Computed values

Crystal & Symmetry & Case & Functional & WF [eV] \\
\hline
L10 NiZn (110) & P4/mmm, #123 & thickness t = 9.6 Å & DFT-PBE & 4.43 \\
FeB-type HfSi (100) & - & thickness t = 13.7 Å & DFT-r2SCAN & 2.68 \\
TlGaTeS & R3m, #160 & 2D sheet, 2-layer & DFT (LDA) & 4.79 \\
HfVSi4 & Amm2 & (010) surface, 5.4 Å film & DFT-PBE & 4.56 \\